Computed values

* ordered AuIn0.5Al1.5 (space group Fmm2, No. 42): MACE-MPA-0 (machine-learned potential) volume 19 Å3/atom